First-principles data

PET-MAD-S 1.6 (machine-learned potential) gives tetragonal InTl4Br5 (I4/m, tetragonal) a lowest zone-center optical phonon frequency (negative if imaginary) of -34.13 1/cm. SevenNet-0 (machine-learned potential) gives tetragonal RuCs2O2Cl4 (I4/mmm, tetragonal) a lowest zone-center optical phonon frequency (negative if imaginary) of -34.63 1/cm. MACE-MPA-0 (machine-learned potential) predicts that rhombohedral ZrVCN (R-3m, rhombohedral) has a lowest zone-center optical phonon frequency (negative if imaginary) of 36.51 1/cm. PBEsol gives orthorhombic Hg2CdS2Se (Cmc21, orthorhombic) a lowest zone-center optical phonon frequency (negative if imaginary) of 25.22 1/cm. PET-OMat-S (machine-learned potential) predicts that tetragonal Pd3VTi4 (P4/mmm, tetragonal) has a lowest zone-center optical phonon frequency (negative if imaginary) of 63.08 1/cm. r2SCAN+rVV10 gives trigonal Fe2Te (P-3m1, trigonal) (remark: doubtful) a lowest zone-center optical phonon frequency (negative if imaginary) of 61.16 1/cm. r²SCAN predicts that monoclinic AlV8Ge2 (C2/m, monoclinic) has a lowest zone-center optical phonon frequency (negative if imaginary) of 145.6 1/cm. PBEsol gives trigonal Ni3Ti2Si4 (P-3m1, trigonal) a lowest zone-center optical phonon frequency (negative if imaginary) of 88.85 1/cm.